DFT results

## In3Ga5P7As (space group Cm), neutral In vacancy (site 2 of 3), 32-atom cell, from the pure elements
r2SCAN results
formation energy E_f: 4.3 eV